Computed values

[rev-vdW-DF2] clean RuAl(110) surface, ordered monolayer of the carboxylic acid C9H18O2 (R-COOH → RCOO* + ½ H2, R = octyl) (remark: not checked against measurements; r2SCAN+rVV10's magnetism here may be an artefact; a small difference, which magnifies errors): reaction energy ΔEr per molecule inserted into the monolayer (from 3.19 to 3.99 molecules/nm², negative if downhill) = -2.4 eV, reaction energy ΔEr per molecule inserted into the monolayer (from 3.99 to 5.32 molecules/nm², negative if downhill) = -2.0 eV
[TASK] C_N substitutional defect near the Si3N4/GaN interface, polar-face model, 6.0 Å into the GaN from interface 2, the N face, (000-1), of GaN against Si3N4 (remark: one site in one model; shallow levels aren't counted): thermodynamically stable charge state for all Fermi levels in the GaN gap = -1 e
[PBEsol at r2SCAN's lattice] HfZrO4 (space group Pc), Al on Hf's site, polar orthorhombic phase, Hf and Zr in alternate (001) planes, charge -1, C1 symmetry: average Al–O bond length (3 bonds of the defect Al, 96-site supercell, single k-point) = 1.937 Å
[r2SCAN-D4//ωB97X-D3(BJ)] TiBr4 + CH3C(O)OH → Ti(CH3C(O)O)Br3 + HBr (protonolysis, gas phase) (remark: the same calculation in ωB97M-V missed its lab check on transition metals' reaction enthalpies): enthalpy of reaction at 298 K = 5.3 kJ/mol
[HSE06] alpha-Al2O3, zirconium-for-aluminum substitution next to a chlorine-for-oxygen substitution (Zr_Al–Cl_O), charge 0, spin 1, about C1 symmetry, nucleus: Al with 5 O at 1.77 to 2.04 Å and 1 Cl at 2.11 Å, 4.0 Å from the atom with the most spin (remark: the ground state is unsure; the isotropic part lacks core polarization): ²⁷Al Fermi contact coupling A_iso = 34.6 MHz, ²⁷Al anisotropic hyperfine constant b (A∥ = a + 2b) = 1.69 MHz
[r2SCAN ΔSCF] 4H-CSi, gallium-for-silicon substitution next to a fluorine-for-carbon substitution (Ga_Si–F_C), 4H polytype, charge 0, on the Si site with 4 C at 1.89 to 1.90 Å and the C site with 4 Si at 1.89 Å, atom: F with 1 Si at 1.66 Å and 1 Ga at 2.07 Å, part of the defect (remark: such values missed their lab check, which had only other elements): F 1s core-level shift with respect to F_C in the +1 charge state = -1.12 eV, initial-state F 1s binding-energy shift with respect to the F_C defect with charge +1 = -1.20 eV, final-state component of the F 1s CLS (vs. F_C with q = +1) = 0.08 eV
[r2SCAN] yttrium aluminum garnet (Al5O12Y3), chromium-for-aluminum substitution (Cr_Al), on the 16a site with 6 O neighbours at a mean 1.92 Å: chromium Bader net charge at a total defect charge of +3 = 2.33 e, chromium Bader net charge at a total defect charge of +2 = 2.26 e, chromium Bader net charge at a total defect charge of +1 = 2.14 e, chromium Bader net charge at a total defect charge of 0 = 1.88 e, chromium Bader net charge at a total defect charge of -1 = 1.53 e
[TASK] H interstitial (H_i) near the interface, o-HfO2(100) on a-SiO2, 1.5 Å into the amorphous SiO2 from interface 2, bonded to 1 O at charge +1, bonded to 1 Hf + 1 Si at charge -1 (remark: one site in one model; one charge is only metastable; the H stays a proton, with its electrons on the stack's own atoms; the same calculation in HSE06 missed its lab check): (+1/0) charge transition level above the VBM of orthorhombic HfO2 = 6.10 eV
[LC-ωPBE-D3(BJ)/SMD//B3LYP-D4] the aqueous cleavage of the Si-As bond of SiH2(OH)-AsH2 (a cluster model of arsenic-doped silicon) by acid hydrolysis with H3O⁺, 3 further explicit waters, etchant at 1 mol/L, associative path (remark: this method missed its lab check; the vibrations don't confirm a saddle; probably too high, as the hydronium must stay beside the bond): Gibbs energy ΔG at 25 °C of transition state 3 (silicon–arsenic bond cleavage accompanied by hydrogen transfer) referenced to infinitely separated reactants = 40.6 kJ/mol
[r2SCAN] amorphous ternary oxide containing indium and zinc in a mole ratio of 1 to 2, Zn atom (bonded to 4 O; 3.17 Å from the defect) at interstitial H (charge -1; as H on metal; nearest metals Zn at 1.9 Å, In at 1.9 Å, Zn at 1.9 Å, Zn at 3.2 Å and Zn at 3.2 Å) (remark: such values missed their lab check; a learned potential made the glass; usually not the lowest form at this charge; includes a lasting rearrangement of the glass): electric quadrupole interaction constant C_Q(⁶⁷Zn) = 19.1 MHz, η (EFG) = 0.68
[ωB97X-D3(BJ)] reactant complex of the gas-phase ligand exchange SiH2(CH2CH3)(N(CH3)2) + Zn(C2H5)2 → SiH(CH2CH3)2(N(CH3)2) + ZnH(C2H5), singlet: molar entropy at 298 K and 1 bar referenced to the isolated reactants = -189.5 J/(mol K), N–Zn distance for the extra bond between the two reactants = 2.35 Å, MBO(N–Zn) for the additional bond between reactants 1 and 2 = 0.16, sum of Hirshfeld atomic charges Σq over the fragment from reactant 1 = 0.14 e
[r2SCAN+rVV10] capacitor stack at 0 V (film: wurtzite ZnO (0001), both electrodes: Mo-terminated MoN (0001)), 8 cation planes thick, NiAs-type MoN strained to fit the film, single domain, planes counted from the interface that the polarization points away from (remark: not checked against measurements; an interface reacted): mean Bader charge per cation in cation plane 7 = 1.25 e, mean Bader charge per cation in cation plane 8 = 0.60 e
[r2SCAN+rVV10//rev-vdW-DF2] surface step Ta(CH3)3Cl2* + H* → Ta(CH3)3Cl* + HCl* on the Si-terminated TaSi2(10-12) surface carrying 13.8 preadsorbed H per nm², 1.53 nm² cell (remark: the same calculation in rev-vdW-DF2 missed its lab check on clean surfaces' barriers; the layer rearranges into a higher form than its reference, and a lower one may exist; it binds differently on the clean surface): transition-state energy relative to that on the clean surface, both referenced to the gas phase = 1.69 eV
[harmonic transition-state theory on rev-vdW-DF2] decomposition of surface-bound SiH3F to surface-bound SiH3 and F on Si-terminated ZrSi2(021) (c < a < b) (remark: this method missed its lab check on barriers; DFT didn't follow the whole path): log10 of the forward rate constant in s⁻¹ at 200 °C = 7.0, log10 of the forward rate constant in s⁻¹ at 300 °C = 7.8, log10 of the forward rate constant in s⁻¹ at 400 °C = 8.3, log10 of the reverse rate coefficient in s⁻¹ per surface site at 300 °C, for unit coverages of the reacting species = -0.7, common logarithm of the reaction probability per molecule striking the surface from the gas at 300 °C = -3.9
[harmonic transition-state theory on optB88-vdW//rev-vdW-DF2] reaction CuO(Cp)* → CuO* + (Cp)* on Cu(111) (remark: the same calculation in rev-vdW-DF2 missed its lab check on barriers): log10 of the forward rate constant in s⁻¹ at 200 °C = 5.8, log10 of the forward rate constant in s⁻¹ at 300 °C = 7.0, log10 of the forward rate constant in s⁻¹ at 400 °C = 7.8, log10 of the reverse rate coefficient in s⁻¹ per surface site at 300 °C, for unit coverages of the reacting species = 10.5
[r2SCAN+rVV10] Si0.5Ge0.5(100)-(2×1), with one H on each dimer atom, etch step F2(g) → F (on a further Si) + F (on its neighbour Si), with the surface's Si-Si and Ge-Si parted (the first reaction of F2 near the Ge-Si back bond of (*Si)2(*SiH)GeH), near the site: one Si atom starts bonded to Si at 2.36, Si at 2.36, Si at 2.39, Ge at 2.41 Å, 1.22 nm² cell (remark: not checked against measurements; one random arrangement of the alloy): reaction energy with the separated reactants as the zero of energy = -5.34 eV
[r2SCAN] Mo (space group Im-3m), ordered alloy formed by replacing 1 out of every 16 Mo atoms with Be, neutral Mo15Be cell of symmetry Pm-3m, in tension along [100], other stresses relaxed: energy relative to the unstrained structure at 1% tensile strain = 1.7 meV atom⁻¹, energy relative to the unstrained structure at 2.5% tensile strain = 10.2 meV atom⁻¹, energy relative to the unstrained structure at 5% tensile strain = 38.3 meV atom⁻¹, energy relative to the unstrained structure at 7.5% tensile strain = 80.3 meV atom⁻¹, energy relative to the unstrained structure at 10% tensile strain = 132.7 meV atom⁻¹, energy relative to the unstrained structure at 12.5% tensile strain = 191.0 meV atom⁻¹
[r2SCAN on HSE06 geometries] hexagonal GaN, phosphorus-for-nitrogen substitution next to a lithium-for-gallium substitution (P_N–Li_Ga), charge -1, spin 1/2, about C3v symmetry, nucleus: N with 3 Ga at 1.89 to 1.90 Å and 1 Li at 1.96 Å, 3.1 Å from the atom with the most spin, mean of 3 alike (remark: in a test radical the isotropic part was over 25% off the all-electron value): isotropic hyperfine parameter A_iso of ¹⁴N = 14.0 MHz, ¹⁴N anisotropic hyperfine constant b (A∥ = a + 2b) = 4.87 MHz
[optB88-vdW//rev-vdW-DF2] adsorbed CH2C(CH)O → adsorbed CH2C(C)O + adsorbed H on η2-CuAl(001) with Al/Cu termination, lattice axes labelled so that b < c < a (remark: the same calculation in rev-vdW-DF2 missed its lab check): forward activation barrier from the adsorbed reactant = 1.49 eV
[LC-ωPBE] near-interface Si dangling bond backed by three Si, HfO2 on Si(001), 0.7 Å into the Si from interface 2, the lower (001) face of Si against HfO2, total charge 0, reaction: Si• + H2S → Si-SH + H (remark: one path at one site in one model; the released atom ends up bonded, not free; the reactants have a lower arrangement; not checked against measurements): initial-state energy on the reaction path, measured from the bare neutral dangling bond and isolated H2S = 0.41 eV
[HSE06] an O vacancy near the interface of SiO2 on Si(110), 2.4 Å into the amorphous SiO2 from interface 1, at a site bonded to 2 Si (remark: one site in one model; one charge is only metastable; this method missed its lab check; includes rebonding): 1D configuration coordinate offset ΔQ, charge states +1/0 = 10.6 amu^½ Å
[HSE06] c-BN, boron-site vacancy next to an oxygen-for-nitrogen substitution (V_B–O_N), charge -1, spin 1/2, about Cs symmetry, nucleus: N with 4 B at 1.56 to 1.59 Å, 2.44 Å from the atom with the most spin, mean of 2 alike: isotropic hyperfine parameter A_iso of ¹⁴N = 7.62 MHz, ¹⁴N anisotropic hyperfine constant b (A∥ = a + 2b) = 2.51 MHz, ¹⁴N quadrupole coupling constant e²qQ/h = 0.17 MHz, quadrupole asymmetry parameter = 0.08, net spin within the atom's Voronoi cell = 0.039 electrons, PAW-sphere s spin population of the atom = 0.003 electrons
[rev-vdW-DF2] the reaction HfH(NH2)Cl* → HfHCl* + NH2* on Hf/N-terminated HfN(100): breaking Hf-N bond distance at the TS = 3.15 Å, magnitude of the imaginary vibrational wavenumber at the saddle point, slab kept rigid = 201 1/cm, q_Bader(ads) at the TS = -0.88 e, zero-point vibrational energy correction to the forward reaction barrier = -0.02 eV
[r2SCAN+rVV10] B3-type AlN with cation-site occupancies of 8.33% Sr and 8.33% Ge, stress-free, one quasi-random Al40Sr4Ge4N48 cell (remark: the same calculation in HSE06 missed its lab check): computed bandgap (counting any defect levels) = 2.53 eV
[r2SCAN+rVV10] Ta(110) at a terrace loading of 0.8 F/nm², etch step *Ta + *F → TaF(g) (the Ta is an adatom, and takes F from the terrace), 1.23 nm² cell (remark: not checked against measurements): reaction energy to the adsorbed products, before desorption = 0.16 eV
[DD-PBE0 on HSE06 geometries] sinoite (N2OSi2), chromium-for-silicon substitution (Cr_Si), charge 0, spin 1, about C1 symmetry, nucleus: Si with 1 O at 1.62 Å and 3 N at 1.71 to 1.73 Å, 3.0 Å from the atom with the most spin: net spin within the atom's Voronoi cell = 0.006 electrons
[DD-r2SCAN] InGaZnO4 (space group P2/m), Ga on Zn's site next to interstitial O, with its cations ordered, net spin 1 μB at charge 0 and 0 μB at charge -1 (remark: one charge is never the lowest (negative U)): acceptor ionization energy (-/0) = 2.29 eV, (-/0) charge transition level below the CBM = 1.79 eV
[LAK ΔSCF on r2SCAN geometries] amorphous In-Zn oxide (In:Zn = 5:1), In atom (with a share of the trapped electrons; neighbours O at 2.07, 2.26 and 2.28 Å; nearest metal In at 2.93 Å; 2.61 Å from the defect) at interstitial H (charge -1; as a hydroxyl; nearest metals In at 2.6 Å, In at 2.6 Å, In at 2.7 Å, Zn at 2.9 Å and In at 2.9 Å) (remark: not checked against measurements; a learned potential made the glass; it may ionize in a larger cell; metals trap two of the electrons, and in HSE06 such forms are almost never as stable as charge +1; includes a lasting rearrangement of the glass; without the cell's charged background, about 0.2 eV higher per unit of positive charge): In 3d core-level binding energy shift relative to the In average in the defect-free film = -0.13 eV
[rev-vdW-DF2] Cu(CF3C(O)CC(CF3)O)(vtms) adsorbed on Al/Cu-terminated θ-CuAl2(101), vtms: vinyltrimethylsilane, SiC5H12 (remark: a bond is so stretched that an adsorbate may be little more than its pieces): longest C-C bond length in the adsorbate = 1.53 Å, r_max(C–Si), adsorbate-internal bonds = 1.90 Å, r_max(O–C), adsorbate-internal bonds = 1.35 Å, r_max(C–F), adsorbate-internal bonds = 1.37 Å
[HISS] C substituting for O, with H added, near the a-SiO2/a-InGaZnO4 interface, 2.2 Å into the amorphous InGaZnO4 from interface 2 (remark: one site in one model; the glass itself may hold the carrier; the passivant doesn't stay bonded at the defect; includes a wider rearrangement of the stack; an unsure charge correction; the same calculation in HSE06 missed its lab check): trap energy ET − EV for the +7/-1 transition, with respect to the a-InGaZnO4 valence band = 3.48 eV
[r2SCAN] amorphous 4:1:1 indium-gallium-zinc oxide, In atom (bonded to 5 O; 3.99 Å from the defect) at an O vacancy with one H 3.6 Å away (charge -1; as H on metal; the missing O was bonded to 2 In, 1 Ga and 1 Zn; the metals nearest to the vacant site are Zn at 1.8 Å, In at 1.8 Å, Zn at 2.5 Å, In at 2.7 Å and In at 3.5 Å) (remark: not checked against measurements; a learned potential made the glass; it may ionize in a larger cell; metals trap two of the electrons, and in HSE06 such forms are almost never as stable as charge +1; without the cell's charged background, about 0.2 eV higher per unit of positive charge; with the core hole its sign may differ): initial-state In 1s core-level shift (CLS) from the mean In binding energy in the defect-free film = 0.28 eV, In 1s BE shift (initial state only, same atom, defective minus pristine) = 0.24 eV
[r2SCAN] amorphous In-Ga-Zn oxide (In:Ga:Zn = 3:1:1), O atom (bonded to 3 In and 1 Ga; 3.30 Å from the defect) at an O vacancy (charge +2; the missing O was bonded to 2 In and 1 Ga; nearest metals Ga at 2.1 Å, In at 2.2 Å, In at 2.3 Å, In at 3.1 Å and Zn at 3.4 Å) (remark: such values missed their lab check; a learned potential made the glass): C_Q(¹⁷O) = 2.88 MHz, η (EFG) = 0.46